Task: estimate the RPBE result for Ni on Al's site in CuAl2 (space group I4/mcm) (remark: not checked against measurements).
Answer: formation energy relative to that of Ni's most stable site (extreme Cu-rich limit, where a native defect costs no energy) 0.65 eV, formation energy relative to that of Ni's most stable site (extreme Al-rich limit, where a native defect costs no energy) 1.78 eV and formation energy relative to that of Ni's most stable site (chemical potentials midway between their two extremes) 1.22 eV

Task: estimate the RPBE result for off-center substitutional Ni at the Sc site in scandium trialuminide (space group Pm-3m, #221) (remark: not checked against measurements).
Answer: formation energy relative to that of Ni's most stable site (extreme Al-rich limit, where a native defect costs no energy) 0.00 eV, formation energy relative to that of Ni's most stable site (extreme Sc-rich limit, where a native defect costs no energy) 2.73 eV and formation energy relative to that of Ni's most stable site (chemical potentials midway between their two extremes) 1.25 eV

Q: What does GGA-PBEsol give for off-center substitutional Ni at the Zr site in zirconium trialuminide (space group I4/mmm, #139) (Strukturbericht D0_23) (remark: not checked against measurements)?
A: The formation energy relative to that of Ni's most stable site (extreme Al-rich limit, where a native defect costs no energy) is 0.00 eV, the formation energy relative to that of Ni's most stable site (extreme Zr-rich limit, where a native defect costs no energy) is 2.69 eV and the formation energy relative to that of Ni's most stable site (chemical potentials midway between their two extremes) is 0.96 eV.

Q: What does GGA-PBEsol give for a Ni_Si center in titanium monosilicide (space group Pnma, #62) (remark: not checked against measurements)?
A: The formation energy relative to that of Ni's most stable site (extreme Ti-rich limit, where a native defect costs no energy) is 0.00 eV, the formation energy relative to that of Ni's most stable site (extreme Si-rich limit, where a native defect costs no energy) is 2.46 eV and the formation energy relative to that of Ni's most stable site (chemical potentials midway between their two extremes) is 0.00 eV.

Q: What does RPBE give for off-center substitutional Ni at the Ti site in titanium disilicide (space group Cmcm, #63) (remark: not checked against measurements)?
A: The formation energy relative to that of Ni's most stable site (extreme Ti-rich limit, where a native defect costs no energy) is 3.03 eV, the formation energy relative to that of Ni's most stable site (extreme Si-rich limit, where a native defect costs no energy) is 0.00 eV and the formation energy relative to that of Ni's most stable site (chemical potentials midway between their two extremes) is 1.39 eV.

Q: What does GGA-PBEsol give for a Ni_Mo center in AlMo3 (space group Pm-3n, #223) (remark: not checked against measurements)?
A: The formation energy relative to that of Ni's most stable site (extreme Mo-rich limit, where a native defect costs no energy) is 1.88 eV, the formation energy relative to that of Ni's most stable site (extreme Al-rich limit, where a native defect costs no energy) is 0.00 eV and the formation energy relative to that of Ni's most stable site (chemical potentials midway between their two extremes) is 0.52 eV.